Calculated properties

cleavage of the IrF(CO)–CO bond in gas-phase IrF(CO)₂ | PBE0-D3(BJ)//ωB97X-D3(BJ) (remark: not checked against measurements; includes a large, rough spin-orbit shift) | bond dissociation energy at 0 K: 2.68 eV
t-Hf₀.₅Zr₀.₅O₂:Mg (P42/nmc) with 3.12% Mg on the cation sublattice and 1.56% charge-compensating V_O on the O sublattice, epitaxial constraint: polar phase (111), biaxial strain -2%, orientation of lowest energy for this phase, 1 SQS, Zr₁₆Hf₁₅MgO₆₃ | r²SCAN+rVV10 (remark: the tetragonal cell is distorted, and is tetragonal only on average) | Z*(Mg), mean: 2.26 e | Z*(Hf), mean: 5.19 e | Z*(Zr), mean: 5.32 e | Z*(O), mean: -2.62 e
H interstitial in low-density amorphous InGaZnO₄ (5.53 g/cm³), averaged across sites, EF at the CBM, relative to half the H₂ energy | DFT (r2SCAN) (remark: a learned potential made the glass; not checked against measurements; some of its traps are shallow in r2SCAN, and may ionise in a larger cell) | energy required to form the defect in charge state -1: 0.51 eV
the second transition state in the aqueous cleavage of the Si-O bond of Si(OH)2-O in the ring Si(OH)2O(SiH2O) (a cluster model of strained SiO2) by water, 3 further explicit waters, in pure water, associative path; at this point: H transfer | ωB97M-V/SMD//B3LYP-D4 | Si–O(leaving group) Wiberg bond index: 0.51 | IAO net charge q(Si) of the central atom: 1.86 e | charge of the departing O atom in the intrinsic atomic orbital basis: -1.08 e
cleavage of the In–O bond by aqueous F⁻ in the In(OH)F(H₂O)-OIn(OH)₂(H₂O) cluster model of In₂O₃, extra explicit waters: 3, etchant: 1 M, path: new group binds to the metal first | PBE0-D3(BJ)/SMD//B3LYP-D4 (remark: this method missed its lab check; rough, as its top isn't a saddle; the metal has fewer neighbors than in many solids, so may react far more easily than its film; the metal may hold too few waters; ωB97M-V's barriers on metals are below measured ones; forms with a further bridge, which can be much lower, were left out) | ΔG‡ at 25 °C (maximum rise in G from the reactants or any prior minimum): 29.9 kJ mol⁻¹ | log10 of the Eyring rate constant per bond (s⁻¹) at 25 °C and 1 M etchant: 7.5
isolated neutral Fe–Mo diatomic system, lowest state identified, spin-unrestricted SCF | scalar-relativistic MP2 (remark: unlike r2SCAN's) | N↑ − N↓ at 2 Å separation: 4
gaseous Y(SH)2⁻, anion of: bis(sulfanyl)yttrium | ωB97M-V//ωB97X-D3(BJ) | multiplicity of the electronic ground state: 1
water attack on cluster-modeled SiGe (SiH(OH)₂-GeH₃) with Si-Ge bond rupture in aqueous solution, pure water, 3 explicit water molecules added, direct adduct-free alternative to the lowest pathway identified | r²SCAN-D4/SMD//B3LYP-D4 (remark: this method missed its lab check; ωB97M-V's barriers for Ge and SiGe are far above those from measured etch rates) | ΔG‡ at 25 °C (maximum rise in G from the reactants or any prior minimum): 67.1 kJ mol⁻¹
beta-N₄Si₃, Au incorporated on the Si sublattice, M_tot = 1 μ_B at q = 0, M_tot = 0 μ_B at q = -1 | hybrid DFT (HSE06) (remark: the spin is unsure; such energies were too low in their lab check) | vertical emission energy for radiative electron capture at charge state 0: 3.88 eV | Franck-Condon photoionization energy for electron release from charge -1: 5.10 eV | vertical emission energy for radiative hole capture at charge state -1: 0.67 eV | Franck-Condon photoionization energy for hole release from charge 0: 1.89 eV
amorphous In-Zn oxide (In:Zn = 1:3), Zn atom (bonded to 4 O; 3.79 Å from the defect) at an O vacancy holding one H (charge -1; as H on metal; the missing O was bonded to 1 In and 3 Zn; nearest metals Zn at 2.0 Å, Zn at 2.1 Å, Zn at 2.4 Å, In at 2.5 Å and Zn at 3.1 Å) | LAK on r²SCAN geometries (remark: such values missed their lab check; a learned potential made the glass; it may ionize in a larger cell; metals trap two of the electrons, and in HSE06 such forms are almost never as stable as charge +1; includes a lasting rearrangement of the glass) | ⁶⁷Zn NQCC (C_Q): 14.2 MHz
O⁻ + NH dissociation channel of isolated HNO⁻ | ωB97M-V//ωB97X-D3(BJ) (remark: not checked against measurements) | fragmentation energy at 0 K: 4.02 eV
the gas-phase dissociation SiH3(nBu) → SiH2(nBu) + H | CCSD(T)//ωB97X-D3(BJ) (remark: not checked against measurements) | bond dissociation energy at 0 K: 3.95 eV
fluorite-type CoSi2 (space group Fm-3m) | r²SCAN+rVV10//rev-vdW-DF2 | enthalpy of formation at 298 K (harmonic approximation): -0.424 eV/atom
the gas-phase dissociative ionization e⁻ + SnMe3(GeH3) → SnMe2(GeH3) + CH3⁺ + 2 e⁻ | PBE0-D3(BJ)//ωB97X-D3(BJ) (remark: not checked against measurements) | thermochemical threshold at 0 K: 12.81 eV
monoclinic (P21/c) Hf0.5Zr0.5O2 with S on 3.12% of the anion sites, stress-free, one quasi-random Hf16Zr16O62S2 cell | r²SCAN+rVV10 | effective coordination number of sulfur: 3.6 | mean bond distance of S to its bonded neighbours: 2.526 Å
chlorinated monoclinic HfO2(-111), with 9.2 Cl per nm², reaction HfH2* + 2 Cl* → Hf vacancy + HfH2Cl2(g) at a top Hf atom (originally bonded to 4 O and 3 Cl), 1.31 nm² cell | HSE06-D3(BJ)//r²SCAN+rVV10 (remark: not checked against measurements; includes the strain of a crowded layer; may include a rearrangement of the surface) | energy change on desorption of the etch product: 3.89 eV